Calculated properties

| Crystal | System | Theory | Remark | Result |
|---|---|---|---|---|
| gas-phase reaction Si(CH3)2(N(CH3)2)2 + Si(OH)(OSiH3)3 → Si(CH3)2(N(CH3)2)(OSi(OSiH3)3) + HN(CH3)2 | second reactant: a molecular model of a lone silanol; surface modeled: silica | ωB97M-V//ωB97X-D3(BJ) | not checked against measurements | H(products) − H(reactants) at 298 K -83.3 kJ/mol; Gibbs free energy of the products relative to the reactants at 100 °C and 1 bar -64.5 kJ/mol; Gibbs free energy of the products relative to the reactants at 200 °C and 1 bar -60.3 kJ/mol; Gibbs free energy of the products relative to the reactants at 300 °C and 1 bar -56.2 kJ/mol; Gibbs free energy of the products relative to the reactants at 400 °C and 1 bar -52.2 kJ/mol |
| gas-phase reaction Mo((CH3)3CN)2(N(CH3)2)2 → Mo((CH3)3CN)2(N(CH3)2) + N(CH3)2 | - | optB88-vdW//PBE0-D3(BJ) | not checked against measurements | 298 K enthalpy of reaction 318.3 kJ/mol |